Calculated properties

We ran r2SCAN+rVV10 with HSE06 band edges on tetragonal MgF2 (110)/tetragonal SnO2 (101), lattice match 4 and found that its hole barrier from MgF2 into SnO2 is -2.63 eV and its electron barrier from SnO2 into MgF2 is 4.15 eV. We ran r2SCAN+rVV10 with HSE06 band edges on defect chalcopyrite ZnAl2Se4 (001)/tetragonal K2HgO2 (001), lattice match 2 and found that its hole barrier from ZnAl2Se4 into K2HgO2 is 0.777 eV and its electron barrier from K2HgO2 into ZnAl2Se4 is 0.719 eV. We ran DFT-r2SCAN on BiTaO4 (Pnna) and found that its elastic shear modulus is 49 GPa and its Young's modulus is 126 GPa. We ran r2SCAN+rVV10 with HSE06 band edges on tetragonal SnO (001)/tetragonal ZnGa2S4 (100) and found that its hole barrier from SnO into ZnGa2S4 is 3.21 eV and its electron barrier from ZnGa2S4 into SnO is -0.117 eV. We ran r2SCAN+rVV10 on I-42m Cu2ZnGeSe4(101) on Fm-3m Li2O(111) and found that its interface separation energy is 0.335 J m-2, its smallest cross-interface atomic separation is 1.91 Å and its interfacial dipole energy is 1.41 eV. When P-3m1 CaZn2As2(10-11) on Cmcm KCuO2(010), fit 2 is calculated with r2SCAN+rVV10 with HSE06 band edges, the hole barrier from CaZn2As2 into KCuO2 is 2.45 eV and the electron barrier from KCuO2 into CaZn2As2 is 0.719 eV. When cubic ZnS (110) on orthorhombic OsAs2 (001), lattice match 2 is calculated with r2SCAN+rVV10, the interface separation energy is 1.14 J m-2, the smallest cross-interface atomic separation is 2.30 Å and the interfacial dipole energy is 0.304 eV. When orthorhombic GeAsSe (001) on tetragonal BaS3 (001) is calculated with r2SCAN+rVV10, the interface separation energy is 0.192 J m-2, the smallest cross-interface atomic separation is 3.36 Å and the interfacial dipole energy is 0.00694 eV.